formula  case  method  remark  reaction energy of filling the O vacancy (negative if favourable) (from ½F2, charge 0 when empty and +1 when filled, Fermi level at the conduction band minimum) [eV]  reaction energy of filling the O vacancy (negative if favourable) (from ½F2, charge +2 when empty and +1 when filled, Fermi level at the conduction band minimum) [eV]
one F atom replacing one O atom in a-InGaZnO4 at a reduced density of 5.53 g/cm³  oxygen site, original nearest neighbors: Ga 1.86 Å, Zn 1.96 Å, In 2.11 Å  HSE06 (relaxed in HSE06)  a learned potential made the glass; not checked against measurements; one site in one model  -4.39  -4.63